First-principles data

hafnium zirconium titanium nitride HfZrTiN₃ [Imm2], (010) surface plane, t_film = 4.4 Å by PET-OMat-S (machine-learned potential) -> E_surf 1.20 J m-2
w-BN(11-20) [P6₃mc], t_film = 7.6 Å by HSE06@PBE -> electron affinity 2.07 eV; vs expt.: BN (cubic, F-43m): electron affinity -0.3 eV
PbSnSSe [Pmm2] by PBE -> theoretical E_LUMO − E_HOMO 0.171 eV
titanium palladium silicide TiPdSi₂ [P2₁/m] by PBE -> shortest interatomic distance d_min 2.337 Å
SnSiGe2S8 [C2] by PBE -> calculated density 2.949 g/cm³, nearest-neighbor distance averaged over all atoms 2.220 Å, lattice parameter a 8.549 Å, lattice parameter b 8.503 Å, lattice constant c 8.497 Å, lattice angle β of the conventional cell 90.40 °
W₃S₄Se₂ [Cm] by r2SCAN+D3(BJ)-ATM -> theoretical widest DOS gap near the Fermi level EF 1.169 eV, theoretical E_LUMO − E_HOMO 1.169 eV
Ga₃AsSb₂(010) [Imm2], t_film = 6.4 Å by PBE -> E_surf 0.50 J m-2
HfPt₃Se₄Te₄ [P3m1], 2D slab, 2 monolayers by r2SCAN+D3(BJ) -> nearest-neighbor distance averaged over all atoms 2.598 Å, separation of the outermost nuclei along the surface normal 8.921 Å, mean interlayer distance 5.924 Å